First-principles data

crystal  symmetry  system  functional  remark  calculated band-gap energy [eV]  observed
PuRhIn  P-62m, No. 189  -  r2SCAN  not the ground state  0.0  -
Hf<sub>6</sub>PtSn  P-3, No. 147  +4.5% biaxial strain in the (0001) plane  r2SCAN  -  0.0  -
BaScAuTe<sub>3</sub>  Cmcm, No. 63  -1.6% biaxial strain in the (001) plane  r2SCAN  -  0.5  -
TiRh<sub>2</sub>Al<sub>5</sub>  Cm, No. 8  -1.6% uniaxial strain along [001]  HSE03+SOC  -  0.0  -
sulfur (S)  C2/c, No. 15  -  M05  -  3.7  S (Fddd): band gap 2.5 eV
FeGaIr₂PdTi₂Zn  I2₁2₁2₁  +1.2% strain applied along the [100] axis  PBEsol  -  0.0  -
Rh<sub>5</sub>Ni<sub>3</sub>  I-4m2, No. 119  on the lattice of Co5Ni3  PBEsol  -  0.0  -
cobalt digermanide (CoGe<sub>2</sub>)  C2/m, No. 12  +1% biaxial strain in the (001) plane  HSE06  -  0.0  unstrained CoGe2 (phase not stated): band gap 0 eV (metallic, no gap)
Ti<sub>3</sub>Pd<sub>4</sub>  I4/mmm, No. 139  -  WC  -  0.0  -
BaCdAsF  P4/nmm, No. 129  +1.5% uniaxial strain along [001]  evGW0@PBEsol  -  1.7  -
SmB₅C  P4mm, #99  -  HSE06  -  0.0  -
Pt<sub>2</sub>Si<sub>3</sub>  P6<sub>3</sub>/mmc, No. 194  at 12 GPa  TASK  -  0.0  -
CuInSn<sub>2</sub>O<sub>6</sub>  R3, No. 146  +2% uniaxial strain along [11-20], other dimensions held  OFR2  -  0.0  -
HgPbSeTe  R3m, No. 160  -  PBEsol0  -  0.9  -
Mg<sub>3</sub>YLu<sub>2</sub>Ir<sub>2</sub>Au  Amm2, No. 38  -  LDA  -  0.0  -
MgMnSe2  P-4m2  at 1.5 GPa  TPSSh  -  1.9  -